{"compound": "gas-phase abstraction W((CH3)3CN)2(N(CH3)2)2 + CH3 → W(CH3C(CH2)(CH3)N)((CH3)3CN)(N(CH3)2)2 + CH4", "method": "PW6B95-D3(BJ)//ωB97X-D3(BJ)", "remark": "the same calculation in ωB97M-V missed its lab check on activation energies", "Δ‡H at 298 K (doublet PES, referenced to separated reactants) [kJ mol⁻¹]": 38.2}
{"compound": "gas-phase oxidative addition Ru(CH3)Cp(CO) + CH3CH2I → Ru(C2H5)(CH3)CpI(CO)", "method": "r2SCAN-D4//ωB97X-D3(BJ)", "remark": "the same calculation in ωB97M-V missed its lab check on activation energies; backside and radical paths weren't searched", "ΔH‡ (298 K, singlet path, vs. separated reactants) [kJ mol⁻¹]": 17.0}
{"compound": "gas-phase reaction of ZrCl4 with HN(CH3)2 to form Zr(N(CH3)2)Cl3 by proton transfer and HCl elimination", "method": "PW6B95-D3(BJ)//ωB97X-D3(BJ)", "remark": "the same calculation in ωB97M-V missed its lab check on activation energies; the saddle lies below the separated products", "ΔH‡ (298 K, singlet path, vs. separated reactants) [kJ mol⁻¹]": 55.7}
{"compound": "gas-phase reaction RuCl4 + HCOOH → Ru(HCOO)Cl3 + HCl", "method": "CCSD(T)//ωB97X-D3(BJ)", "remark": "the same calculation in ωB97M-V missed its lab check on activation energies; a ground state's spin is unsure; its basis overbinds saddles with such heavy atoms, so the barrier is probably too low", "transition-state enthalpy relative to the separated reactants at 298 K for the triplet pathway [kJ mol⁻¹]": 14.7}